Calculations on AlN:Zn,Ge (12.5 and 12.5 cat%, respectively), layered hexagonal structure with the layers fixed flat (unstressed, disorder represented by a single Al36Zn6Ge6N48 quasirandom cell) with r²SCAN+rVV10 yield a CN_eff(N) of 4.4 and a mean bond length of nitrogen atoms of 1.947 Å.

Calculations on Ge(OH)3–OGe(OH)3 + H2O (aqueous Ge–O cleavage, GeO2 cluster model) (in neat water with 2 additional explicit waters, associative route) with LC-ωPBE-D3(BJ)/SMD//B3LYP-D4 (remark: this method missed its lab check) yield a Gibbs energy change ΔG for forming the prereaction complex from the separated reactants at 25 °C of 10.7 kJ/mol, a Gibbs energy of activation Δ‡G for TS1 measured from the isolated reactants (formation of the Ge-O bond, 25 °C) of 37.6 kJ/mol, a Gibbs free energy at 25 °C of adduct intermediate Int1 referenced to the infinitely separated reactants of 31.4 kJ/mol, a ΔG of the second intermediate vs. separated reactants (adduct, 25 °C) of 63.3 kJ/mol and a G_rel of the product complex (25 °C, reference: infinitely separated reactants) of 12.9 kJ/mol.